Calculations on Tm3SbO7 (Cmcm) with HSE06 hybrid DFT (remark: 4f levels left out) yield a calculated band gap of 4.79 eV. Calculations on Au3 Bi1 Mg4 (R3̄m) with r2SCAN meta-GGA yield a DOS at the Fermi level (SOC included) of 0.28 per eV per atom. Calculations on La4Bi2SbSe (P2/m) with r2SCAN+rVV10 yield a DOS at the Fermi level (SOC included) of 0.32 per eV per atom. Calculations on Ni1 O2 Rb3 (P4₂/mnm) with r2SCAN+rVV10 yield a cell volume per atom of 23.4 Å³ per atom.